At the r²SCAN+rVV10 level, Ir2SiO7 (P2221) shows a magnetic moment of 0.0 μB per atom.